According to LDA, the cubic MgNi₂Al (110) surface in Fm-3m, #225 (4.1 Å thick film) has a density of states within about 0.2 eV of the Fermi level of 0.603 states/eV per atom.